First-principles data

Task: estimate the r²SCAN with spin-orbit coupling in second variation result for FeCo10B3 (Fm-3m, No. 225).
Answer: orbital magnetic moment of the most magnetic atom (r2SCAN) 0.047 μB

Q: What does r²SCAN with spin-orbit coupling in second variation give for Fe3Al2Ge (P63/mmc, No. 194)?
A: The orbital magnetic moment of the most magnetic atom (r2SCAN) is 0.047 μB.

Task: estimate the r²SCAN with spin-orbit coupling in second variation result for MnNi2 (Cmmm, No. 65).
Answer: orbital magnetic moment of the most magnetic atom (r2SCAN) 0.008 μB

Q: What does r²SCAN with spin-orbit coupling in second variation give for Fe2TcAl (Fm-3m)?
A: The orbital magnetic moment of the most magnetic atom (r2SCAN) is 0.056 μB.

Task: estimate the r²SCAN with spin-orbit coupling in second variation result for Fe6Ge2Si (P-62m, No. 189).
Answer: orbital magnetic moment of the most magnetic atom (r2SCAN) 0.053 μB

Task: estimate the r²SCAN with spin-orbit coupling in second variation result for MnNi6As (P4/mmm).
Answer: orbital magnetic moment of the most magnetic atom (r2SCAN) 0.010 μB

Q: What does r²SCAN with spin-orbit coupling in second variation give for Fe7Co (Im-3m)?
A: The orbital magnetic moment of the most magnetic atom (r2SCAN) is 0.041 μB.